According to DFT-r2SCAN, Zn-site Au in ordered Mg0.5Zn0.5O [R-3m] (-1.5% biaxial strain in the (0001) plane (cubic {111}), 12.5% Au substitution) has a net spin magnetic moment per cell of 1 μ_B and a maximum spin magnetic moment on a single atom of 0.495 μ_B.